Calculated properties

crystal  system  theory  remark  length of the shortest aluminum–nitrogen bond [Å]  maximum Al–N bond length [Å]  surface–adsorbate Al–Cl bond length [Å]
bare AlN(10-10)  surface Al atom (bonded to 3 N, and to Cl of the adsorbate; level with the adsorbate-free surface's top heavy atom) beside reacted AlMe2Cl (split into CH3AlCl (on Al and N) and CH3 (on Al)), coverage 1.08 per nm²  r²SCAN+rVV10  other products may be lower  1.78  1.89  2.37